Calculated properties

triclinic CaCuF6 in P-1 was studied in r2SCAN and HSE06, where its highest LO frequency of the IR-active modes equals 695 cm^-1. Within DFT (r2SCAN), tetragonal Sr5B4TeO14 in P4/mnc is found to have a highest LO frequency of the IR-active modes of 1481 cm^-1. orthorhombic LuBiO3 in Pnma was studied in DFT (r2SCAN), where its highest LO frequency of the IR-active modes equals 595 cm^-1. Within DFT (r2SCAN), triclinic BaSc2(SeO3)4 in P-1 is found to have a highest LO frequency of the IR-active modes of 881 cm^-1.